| compound | space group | system | measured | functional | remark | calculated band gap [eV] |
|---|---|---|---|---|---|---|
| NaLiCl₂ (sodium lithium chloride) | #123 | (110) face, t_film = 10.7 Å | - | HSE06 | - | 6.59 |
| Fe | Fm-3m | (001) surface, 10.2 Å film | bulk Fe (phase not stated): band gap = 0 eV (a metal, no gap) | PBE | - | 0.00 |
| Sc₃Y₂N₅ (scandium yttrium nitride) | #139 | - | - | PBE | doubtful: so small a gap may close between the k-points | 0.02 |
| Pt6 S5 Se1 Te6 | #157 | - | - | rev-vdW-DF2 | - | 0.00 |
| WMoO₄ (tungsten molybdenum oxide) | #8 | nanosheet, 1-layer slab | - | r2SCAN+rVV10 | - | 1.25 |
| ZnO (zinc oxide) | #216 | (110) face, t_film = 8.1 Å | bulk ZnO (zinc blende, F-43m): band gap = 3.27 eV | HSE06@PBE | - | 2.90 |
| ZrN | Immm | - | ZrN (phase not stated): band gap = 0 eV (metallic, no gap) | PW91 | - | 0.00 |
| Al3 B3 N3 P2 Sb1 | #189 | - | - | HSE06 | - | 0.00 |